Calculated properties

We ran RPBE + transition-state theory with a kT/h prefactor on Si dangling bond back-bonded to two Si and one O near the HfSiO4/Si(001) interface (0.6 Å into the Si from interface 2, the lower (001) face of Si against HfSiO4, total charge 0, reaction: Si-F + H2O → Si-OH + HF) (remark: one path at one site in one model; not checked against measurements) and found that its base-10 logarithm of the zero-point-corrected forward rate in s⁻¹ at 125 °C is -7.5, its base-10 logarithm of the zero-point-corrected forward rate in s⁻¹ at 400 °C is 1.1, its decadic logarithm of the ZPVE-corrected rate constant of the reverse reaction in s⁻¹ at 125 °C is 1.5 and its decadic logarithm of the ZPVE-corrected rate constant of the reverse reaction in s⁻¹ at 400 °C is 6.4. We ran RPBE + transition-state theory with a kT/h prefactor on an O vacancy in the interfacial region of orthorhombic HfO2(100) on amorphous SiO2 (1.9 Å into the amorphous SiO2 from interface 1, total charge 0, reaction: Si-Si + H2O → Si-OH + H-Si) (remark: one path at one site in one model; the bonds that change differ from those named; not checked against measurements) and found that its base-10 logarithm of the zero-point-corrected forward rate in s⁻¹ at 125 °C is -14.2, its base-10 logarithm of the zero-point-corrected forward rate in s⁻¹ at 400 °C is -2.9, its decadic logarithm of the ZPVE-corrected rate constant of the reverse reaction in s⁻¹ at 125 °C is -3.3 and its decadic logarithm of the ZPVE-corrected rate constant of the reverse reaction in s⁻¹ at 400 °C is 3.5. When a Si dangling bond (backed by three Si, a model of the Pb1 centre) near the interface of SiO2 on (001) silicon (model 2) (1.1 Å into the Si from interface 2, total charge 0, reaction: Si• + HF → Si-F + H) is calculated with HSE06 + transition-state theory with a kT/h prefactor (remark: one path at one site in one model; the released atom ends up bonded, not free; an end point may not be fully relaxed; not checked against measurements), the base-10 logarithm of the zero-point-corrected forward rate in s⁻¹ at 125 °C is -1.4 and the base-10 logarithm of the zero-point-corrected forward rate in s⁻¹ at 400 °C is 4.7. We ran HISS + transition-state theory with a kT/h prefactor on a Si dangling bond back-bonded to three C atoms near the interface of SiO2 on the polar faces of 4H-SiC (model 3) (0.6 Å into the 4H-SiC from interface 1, the Si face, (0001), of 4H-SiC against SiO2, total charge 0, reaction: Si• + HF → Si-F + H) (remark: one path at one site in one model; the released atom ends up bonded, not free; not checked against measurements) and found that its base-10 logarithm of the zero-point-corrected forward rate in s⁻¹ at 125 °C is -1.0, its base-10 logarithm of the zero-point-corrected forward rate in s⁻¹ at 400 °C is 4.9, its decadic logarithm of the ZPVE-corrected rate constant of the reverse reaction in s⁻¹ at 125 °C is -38.4 and its decadic logarithm of the ZPVE-corrected rate constant of the reverse reaction in s⁻¹ at 400 °C is -17.2. When a regular Si-O bond near the interface of Al2O3 on Si(001) (0.0 Å into the Si from interface 1, the upper (001) face of Si against Al2O3, total charge 0, reaction: Si-O + HF → Si-F + H-O) is calculated with HISS + transition-state theory with a kT/h prefactor (remark: one path at one site in one model; not checked against measurements), the base-10 logarithm of the zero-point-corrected forward rate in s⁻¹ at 125 °C is -18.6, the base-10 logarithm of the zero-point-corrected forward rate in s⁻¹ at 400 °C is -5.5, the decadic logarithm of the ZPVE-corrected rate constant of the reverse reaction in s⁻¹ at 125 °C is 0.1 and the decadic logarithm of the ZPVE-corrected rate constant of the reverse reaction in s⁻¹ at 400 °C is 5.5. When an unsaturated Ga bond with As_2O back-bonds near the interface of Al2O3 on cation-terminated In0.5Ga0.5As(001) (0.5 Å into the In0.5Ga0.5As from interface 2, the lower cation-terminated (001) face of In0.5Ga0.5As against Al2O3, total charge 0, reaction: among the atoms of Ga-H + H′2, a step that breaks In-H and H-H and forms Ga-H, In-O and H-H) is calculated with HSE06 + transition-state theory with a kT/h prefactor (remark: one path at one site in one model; a more direct path may be much lower; the reactants have a lower arrangement; not checked against measurements), the base-10 logarithm of the zero-point-corrected forward rate in s⁻¹ at 125 °C is 9.8 and the base-10 logarithm of the zero-point-corrected forward rate in s⁻¹ at 400 °C is 11.3. We ran LC-ωPBE + transition-state theory with a kT/h prefactor on a Ge dangling bond (backed by three O) near the interface of nitrided GeO2 on Ge(001) (5.1 Å into the amorphous GeO2 from interface 1, total charge 0, reaction: Ge• + HF → Ge-F + H) (remark: one path at one site in one model; the released atom ends up bonded, not free; an end point may not be fully relaxed; more than one step, with one saddle converged; not checked against measurements) and found that its base-10 logarithm of the zero-point-corrected forward rate in s⁻¹ at 125 °C is -6.5 and its base-10 logarithm of the zero-point-corrected forward rate in s⁻¹ at 400 °C is 1.7. When a Ge dangling bond with mixed back-bonding (two Si, one Ge) near SiO2-covered relaxed Si0.25Ge0.75(001) (1.4 Å into the Si0.25Ge0.75 from interface 1, total charge 0, reaction: Ge• + HCl → Ge-Cl + H) is calculated with LC-ωPBE + transition-state theory with a kT/h prefactor (remark: one path at one site in one model; the released atom ends up bonded, not free; not checked against measurements), the base-10 logarithm of the zero-point-corrected forward rate in s⁻¹ at 125 °C is -1.7, the base-10 logarithm of the zero-point-corrected forward rate in s⁻¹ at 400 °C is 4.5, the decadic logarithm of the ZPVE-corrected rate constant of the reverse reaction in s⁻¹ at 125 °C is -3.0 and the decadic logarithm of the ZPVE-corrected rate constant of the reverse reaction in s⁻¹ at 400 °C is 3.8. When near-interface V_O, SiO2 on Si-strained Si0.5Ge0.5(001) (0.9 Å into the Si0.5Ge0.5 from interface 1, total charge 0, reaction: Si-Si + H2O → Si-OH + H-Si) is calculated with RPBE + transition-state theory with a kT/h prefactor (remark: one path at one site in one model; the bonds that change differ from those named; the reactants have a lower arrangement; not checked against measurements), the base-10 logarithm of the zero-point-corrected forward rate in s⁻¹ at 125 °C is 8.0 and the base-10 logarithm of the zero-point-corrected forward rate in s⁻¹ at 400 °C is 10.3. We ran RPBE + transition-state theory with a kT/h prefactor on V_O near the interfaces of SiO2 on polar-terminated GaN (6.1 Å into the amorphous SiO2 from interface 1, the Ga face, (0001), of GaN against SiO2, total charge 0, reaction: Si-Si + H2 → Si-H + H-Si) (remark: one path at one site in one model; may include a change elsewhere in the stack; not checked against measurements) and found that its base-10 logarithm of the zero-point-corrected forward rate in s⁻¹ at 125 °C is -14.9, its base-10 logarithm of the zero-point-corrected forward rate in s⁻¹ at 400 °C is -3.3, its decadic logarithm of the ZPVE-corrected rate constant of the reverse reaction in s⁻¹ at 125 °C is -34.5 and its decadic logarithm of the ZPVE-corrected rate constant of the reverse reaction in s⁻¹ at 400 °C is -14.9. We ran r2SCAN+rVV10 + transition-state theory with a kT/h prefactor on an O dangling bond (backed by one Si) near the interface of amorphous SiO2 on monolayer MoS2 (1.6 Å into the amorphous SiO2 from interface 1, total charge 0, reaction: O-H + H′2 → O-H′ + HH′) (remark: one path at one site in one model; the same calculation in HSE06 missed its lab check) and found that its base-10 logarithm of the zero-point-corrected forward rate in s⁻¹ at 125 °C is -12.2, its base-10 logarithm of the zero-point-corrected forward rate in s⁻¹ at 400 °C is -1.7, its decadic logarithm of the ZPVE-corrected rate constant of the reverse reaction in s⁻¹ at 125 °C is -12.3 and its decadic logarithm of the ZPVE-corrected rate constant of the reverse reaction in s⁻¹ at 400 °C is -1.8. We ran HSE06 + transition-state theory with a kT/h prefactor on an intact Al–O bond close to the SiO2/polar-face Al0.25Ga0.75N interface (0.1 Å into the amorphous SiO2 from interface 1, the metal face, (0001), of Al0.25Ga0.75N against SiO2, total charge 0, reaction: Al-O + H2 → Al-H + H-O) (remark: one path at one site in one model; the reactants have a lower arrangement; not checked against measurements) and found that its base-10 logarithm of the zero-point-corrected forward rate in s⁻¹ at 125 °C is 6.5 and its base-10 logarithm of the zero-point-corrected forward rate in s⁻¹ at 400 °C is 9.3.